First-principles data

When AgSbF4 (space group I41md) is calculated with hybrid DFT (HSE06), the calculated band gap is 3.51 eV.

When ludwigite-type MgFe<sub>2</sub>O<sub>2</sub>(BO<sub>3</sub>) is calculated with hybrid DFT (HSE06), the calculated least direct gap is 1.72 eV.

We ran hybrid DFT (HSE06) on K3PtH5 (space group P4/mbm) and found that its calculated least direct gap is 4.53 eV, its calculated band gap with spin-orbit coupling is 4.14 eV and its calculated least direct gap with spin-orbit coupling is 4.43 eV.

When BaSrSn<sub>2</sub>Bi (space group Imm2, orthorhombic) is calculated with r2SCAN+rVV10, the quadrupole coupling size (Sr) is 28.3 MHz, the highest NQR line (Sr) is 4.65 MHz, the field gradient Vzz (Bi) is 84.5 ×10²¹ V/m², the field gradient's asymmetry (Bi) is 0.52, the quadrupole coupling size (Bi) is 862 MHz and the highest NQR line (Bi) is 141 MHz.

We ran DFT (r2SCAN) on La<sub>2</sub>NiAuC (space group P4/mmm, tetragonal) and found that its states at the Fermi level is 0.78 per eV per atom.

When In<sub>4</sub>AsP<sub>3</sub> (space group P-43m, cubic) is calculated with r2SCAN+rVV10, the gap slope with pressure is 82.6 meV/GPa, the calculated gap slope with log volume is -5.61 eV, the calculated least direct gap slope with log volume is -5.61 eV and the hydrostatic bulk modulus is 68.0 GPa.

When CeCuSi (space group P6<sub>3</sub>/mmc, hexagonal) is calculated with DFT (r2SCAN), the wavelength (dip in reflectance) is 420 nm and the reflectance (dip in reflectance) is 33 %.

When ScMg<sub>4</sub>Zn<sub>5</sub> (space group P4/mmm, tetragonal) is calculated with DFT (r2SCAN), the resistivity times mean free path along worst axis is 12.9 ×10⁻¹⁶ Ω m² and the spin polarisation of current is -8 %.

When Zr<sub>2</sub>Ru (space group Cmcm, orthorhombic) is calculated with DFT (r2SCAN) (remark: metallic, and in good metals electrons carry most of the heat), the bulk over shear modulus is 2.09, the longitudinal sound speed is 5.27 km/s, the transverse sound speed is 2.85 km/s, the mean sound speed is 3.18 km/s, the Debye temperature is 354 K and the minimum lattice thermal conductivity is 0.85 W/(m K).

We ran r2SCAN+rVV10 on Ba2MgSe3 (space group Pnma) and found that its mean Bader charge (Ba) is 1.45 e, its mean Bader charge (Mg) is 1.63 e and its mean Bader charge (Se) is -1.51 e.

We ran DFT (r2SCAN) on NaSr<sub>3</sub>Mg<sub>8</sub> (space group R3m, rhombohedral) and found that its reflectance (450 nm) is 64 %, its reflectance (550 nm) is 78 %, its reflectance (633 nm) is 80 % and its reflectance (650 nm) is 80 %.

We ran DFT (r2SCAN) on YPt<sub>2</sub>Al<sub>5</sub> (space group Immm, orthorhombic) and found that its elastic constant (C11) is 184 GPa, its elastic constant (C12) is 82.0 GPa, its elastic constant (C13) is 67.2 GPa, its elastic constant (C22) is 189 GPa, its elastic constant (C23) is 96.4 GPa and its elastic constant (C33) is 205 GPa.